Computed values

| compound | symmetry | method | result |
|---|---|---|---|
| ZrAlSi | Cmcm | DFT-r2SCAN | free-carrier plasma frequency 4.51 eV; square root of the mean-square Fermi velocity 5.42 ×10⁵ m/s; resistivity–mean free path product (ρλ) 14.4 ×10⁻¹⁶ Ω m²; ħω_p,min 3.94 eV; highest plasma frequency ωp in any direction 5.11 eV; ρλ along the most favorable axis 12.1 ×10⁻¹⁶ Ω m² |
| La2Pd4AuSi3 | P-4m2, No. 115 | DFT-r2SCAN | density of states at the Fermi energy 0.55 per eV per atom |
| Nb2Pt9Zn | P4/mmm, No. 123 | DFT-r2SCAN | theoretical band gap with SOC 0.00 eV |
| RbSr4(BO3)3 | Ama2, No. 40 | DFT-r2SCAN | second-order elastic constant C44 46.1 GPa; second-order elastic constant C55 43.5 GPa; second-order elastic constant C66 38.6 GPa |